Calculated properties

Al2O3 on arsenic-terminated (001) GaAs, As dangling bond (backed by two Ga) (charge +1; 0.8 Å into the GaAs from the interface; nearest its centre are As at 0.0 Å, Ga at 2.5 Å and As at 2.5 Å) in a stack by PBEsol on HSE06 geometries (remark: atoms' shifts narrowly missed their lab check; one small model of the interface) → defect-induced chemical shift of the oxygen 1s binding energy (initial state, one atom, lower-valued of 2 environments at 3.4 Å from the defect centre) 0.23 eV, defect-induced initial-state O 1s binding-energy shift for one atom 3.4 Å from the defect center (higher-valued of 2 site types at that distance) 0.33 eV, initial-state Al 2p binding energy shift due to the defect, for a single atom 3.7 Å from the defect centre 0.41 eV, initial-state As 3d binding energy shift due to the defect, for a single atom 3.8 Å from the defect centre 0.19 eV, initial-state As 3d binding energy shift due to the defect, for a single atom 3.9 Å from the defect centre 0.23 eV, initial-state Ga 2p binding energy shift due to the defect, for a single atom 4.0 Å from the defect centre 0.37 eV
β-Si3N4(0001) covered with NH2 (6.0 nm⁻²) and NH (6.0 nm⁻²), band of the umbrella of CH3 bonded to C (mixed with the wag of CH2 bonded to C and N; 2 modes per cell) at the reacting site before the step N-Hf(NH2)(NEtMe)2* + NH3 → N-Hf(NH2)2(NEtMe)* + HNEtMe (earlier: Hf(NEtMe)4 binds at N-H and loses NEtMe as HNEtMe, then NH3 replaces the grafted group's NEtMe with NH2, releasing HNEtMe), 1.5 nm² cell by rev-vdW-DF2 (remark: such values missed their lab check in r2SCAN+rVV10) → mean harmonic wavenumber weighted by IR intensity 1342 cm-1
alpha-Ga2O3 in R-3c, interstitial Mg, charge +2, no free-carrier scattering, 1e20 defects/cm³ by r²SCAN + T-matrix and Boltzmann transport (remark: this method missed its lab check on dopants that give free carriers; the defect's scattering is probably a little low) → avg. phonon-defect relaxation rate 1/τ_def (f = 1.5 THz) 3.5 ns⁻¹, avg. phonon-defect relaxation rate 1/τ_def (f = 2 THz) 12 ns⁻¹, avg. phonon-defect relaxation rate 1/τ_def (f = 3 THz) 110 ns⁻¹, avg. phonon-defect relaxation rate 1/τ_def (f = 4 THz) 160 ns⁻¹, avg. phonon-defect relaxation rate 1/τ_def (f = 6 THz) 120 ns⁻¹, avg. phonon-defect relaxation rate 1/τ_def (f = 8 THz) 180 ns⁻¹
anatase TiO2 in I41/amd, Zn on Ti's site, net spin 1 μB at charge -1 and 0 μB at charge -2 by DD-r²SCAN (remark: one charge is never the lowest (negative U); such values missed their lab check) → vertical optical emission energy, conduction band to defect, charge -1 before capture 1.18 eV
α-quartz SiO2(10-10) surface with 7.6 vicinal Si-OH groups per nm², etch step (*O)3Si(OH) + H2O(g) → (*O)2Si(OH)2 + *OH (H2O breaking the Si-O back bond, with a neighbouring group of the surface as the proton's relay), 1.31 nm² cell by HSE06-D3(BJ)//r²SCAN+rVV10 (remark: r2SCAN+rVV10 missed its lab check on barriers) → energy barrier from the adsorbed reactants to the transition state 2.66 eV, ΔETS vs. isolated reactants 2.03 eV, energy barrier for the reverse reaction 0.57 eV
monoclinic HfO2 in P21/c, Sr on Hf's site next to interstitial F, charge -3 by r2SCAN (remark: such values missed their lab check) → initial-state ΔBE(O 1s) vs. defect-free crystal (single atom at r = 4.0 Å from defect center) -0.74 eV
HCOOH* → CHOH* + O* on Ru(10-15) precovered with 2.2 tmm nm⁻², 1.35 nm² cell, tmm: trimethylenemethane by harmonic transition-state theory on rev-vdW-DF2 (remark: this method missed its lab check on clean surfaces' barriers; the layer has a lower arrangement that the search missed; counts from the reactant's rearranged layer; the search may have missed a lower arrangement of the layer; any barrier to entering the layer is left out) → log10 of the probability of reaction per impinging gas molecule at 300 °C, provided the layer does not block it -0.4
reaction Co(iPr-dad)2* → Co(CH3CH(CH3)NCHCNCH(CH3)CH3)(iPr-dad)* + H* on Co/Si-terminated CoSi(100) precovered with 10.2 H per nm², 1.56 nm² cell, iPr-dad: 1,4-diisopropyl-1,4-diazabutadiene by RPBE//rev-vdW-DF2 (remark: any barrier to entering the layer is left out) → saddle-point energy with respect to the gaseous reactant 2.64 eV
diffusion of the pair of substitutional Cl and a vacancy on N sites along the Σ3 (111)[1-10] symmetric tilt grain boundary in rock-salt TiN by RPBE (remark: not checked against measurements) → energy change on moving the defect from bulk TiN to the boundary (negative if energetically favourable) -0.42 eV
tetragonal TiPbO3, Rh atom occupying a Ti lattice site (Rh_Ti) by HSE06 (remark: less sure for a partly filled d or f shell; the host's gap is unsure) → charge-state transition level (+/0) referenced to the VBM 0.44 eV, charge-state transition level (+/0) under the CBM 2.68 eV, charge-state transition level (0/−) referenced to the VBM 0.82 eV, charge-state transition level (0/−) under the CBM 2.30 eV
initially clean Ge(100)-p(2×2) (asymmetric dimers) with 1.6 O/nm² added, recoil ejection of GeO from the surface, kick along the outward normal to the group GeO as a whole with ligands that it shared with its neighbours, which has 3 Ge-Ge, 1 Ge-O and 1 O-Ge bonds to the surface and whose Ge lies 0.82 Å below the highest atom, 1.28 nm² cell at 0 K, one trajectory after a recoil of 6.565 eV by r²SCAN molecular dynamics → z(180.13 fs) − z(0) for GeO 3.50 Å, z(237.76 fs) − z(0) for GeO 4.00 Å
surface reaction SiH2I2* → SiHI2* + H* on silicon-terminated tetragonal MoSi2(112) precovered with 2.4 (CH3)3CN/nm², 1.65 nm² cell by RPBE//rev-vdW-DF2 (remark: the barrier may be too low, as DFT didn't follow the whole path; the reactant is unbound in this method, so this means little) → activation energy from the adsorbed reactant 0.91 eV
hexagonal La2O3 in #164, Y-Sr pair (Y_La–Sr_La), charge 0, spin 1/2, about C1 symmetry, nucleus: La with 7 O at 2.37 to 2.76 Å, 4.42 Å from the atom with the most spin by PBEsol on HSE06 geometries (remark: a lower, rearranged state exists) → local spin population from Voronoi analysis 0.003 electrons
3C-SiC in #216, C-Al pair (C_Si–Al_Si), 3C polytype, charge -1, Cs symmetry, local vibrational mode: the 4th highest of 4, mostly of atoms other than the defect's C, in a phonon gap by r2SCAN (remark: its lab check passed, but had no case like this) → vibrational frequency in the harmonic approximation 663 cm-1, ω_harm (¹²C → ¹³C at the defect's C) 661 cm-1
bare AlN(10-10), C atom (bonded to H, 2 C and Ru; one of 7 alike) of intact adsorbed Ru(EtCp)2, coverage 0.59 per nm² by r²SCAN+rVV10 (remark: partly dissociated, with a bond stretched by over 18%) → length of the C–H bond 1.08 Å, C-C bond length (min) 1.42 Å, maximum C–C bond length 1.43 Å, length of the C–Ru bond 2.15 Å, height along the surface normal, measured from the adsorbate-free slab's topmost heavy atom 3.7 Å
amorphous InGaZnO4 (cooled at 3 K/ps), O atom (bonded to 1 In, 1 Ga and 1 Zn; 3.08 Å from the defect) at an O vacancy (charge +2; the missing O was bonded to 2 In and 1 Ga; nearest metals Ga at 2.3 Å, In at 2.5 Å, Zn at 2.6 Å, In at 2.9 Å and Zn at 3.2 Å) by r2SCAN (remark: not checked against measurements; a learned potential made the glass; includes a lasting rearrangement of the glass; without the cell's charged background, about 0.2 eV higher per unit of positive charge; with the core hole its sign may differ) → initial-state O 1s core-level binding energy shift relative to the O average in the defect-free film -0.04 eV, ΔEB(O 1s, initial state) with respect to the same site in the defect-free cell -0.31 eV
non-crystalline Ga-Zn oxide of metal composition Ga:Zn = 5:1, O atom (neighbours Ga at 1.84 Å (which has 4 O), Ga at 1.95 Å (4 O), Ga at 2.09 Å (4 O); 1.99 Å from the defect) at an O vacancy (charge +2; the missing O was bonded to 3 Ga; nearest metals Ga at 1.7 Å, Ga at 2.4 Å, Ga at 2.7 Å, Ga at 2.9 Å and Ga at 3.2 Å), 1 eV broadening, energy scale calibrated to ZnO's measured peak by r²SCAN with half a core hole (remark: not checked against measurements; a learned potential made the glass) → O K-edge σ_abs at peak 1 of 3 1.34 Mb, O K-edge XAS intensity at the top of peak 2 of 3 (as a cross section) 0.87 Mb, O K-edge XANES peak cross-section (peak 3 of 3) 0.82 Mb
GaAs, H-Se pair (H_i–Se_As), charge 0, atom: As with 4 Ga at 2.42 to 2.46 Å, 3.0 Å from the defect by HSE06 ΔSCF on r²SCAN geometries (remark: such values missed their lab check; one k-point can split like atoms by about 0.3 eV) → As 3d core-level binding energy shift from the defect-free crystal -0.14 eV
Ni(111) surface carrying 14.4 adsorbed sulfur atoms per nm², with no termination before adsorption, 0.62 nm² cell by r²SCAN+rVV10 (remark: a rebuilt layer, which a real surface needn't reach; its electronic state is in doubt) → broken back-bond count per simulation cell 34
P-4m2 InAlP2 with 6.8×10²⁰ C atoms/cm³ occupying 6.25% of the In positions, ordered alloy, periodic array of neutral dopants, at the undoped r2SCAN lattice, site symmetry m, no spin-orbit coupling by TASK on r²SCAN geometries (remark: not checked against measurements; another form is close in energy, and other methods may prefer it) → shift of the lowest majority-spin component of the split CBM relative to the undoped CBM 0.034 eV, lowest majority-spin CBM sublevel spectral weight 48 %, doping-induced shift of the second-lowest sublevel of the split conduction band edge (majority spin) 0.133 eV, share of spectral weight in the second-lowest sublevel of the split CBM, majority spin 28 %, shift on doping of the third-lowest level of the split conduction band edge (majority spin) 0.441 eV, w3 of the split conduction band minimum (majority spin) 9 %
tetragonal rutile SnO2, Sb-Al pair (Sb_Sn–Al_Sn), in its lowest form at each charge by HSE06 (remark: not checked against measurements) → relaxation volume (charge state +1, electron reservoir at the VBM) -9.7 Å³, relaxation volume in charge state +1 with the Fermi level at the conduction band minimum -0.9 Å³
monoclinic ZrO2, Al-Al pair (Al_Zr–Al_Zr), charge -2, atom: Al with 5 O at 1.85 to 2.00 Å, part of the defect by r²SCAN ΔSCF (remark: such values missed their lab check, which had only other elements) → Al 2p core-level shift with respect to Al_Zr in the -1 charge state -0.26 eV, initial-state component of the Al 2p XPS chemical shift, referenced to aluminum substituting for zirconium in the -1 charge state -0.29 eV, final-state component of the Al 2p CLS (vs. Al_Zr with q = -1) 0.03 eV
Ti in #194, freestanding 0.46 nm (0001) film, 2 atomic layers by r2SCAN (remark: magnetic here, unlike the bulk, perhaps spuriously) → largest atomic moment, m_max 1.06 μ_B, algebraically smallest magnetic moment on any atom (largest moment defined as positive) -1.06 μ_B, Σμ_i over all atoms in the 2-atom cell 0.00 μ_B
reaction Rh(MeCp)(chd)* → Rh(chd)* + (MeCp)* on Rh(111) precovered with 7.6 O per nm², 1.57 nm² cell, chd: 1,3-cyclohexadiene by rev-vdW-DF2 (remark: this method missed its lab check on clean surfaces' barriers; includes a transfer of charge that depends on the cell, and is probably overstated; the layer has a lower arrangement that the search missed; the search may have missed a lower arrangement of the layer) → activation energy from the adsorbed reactant 1.11 eV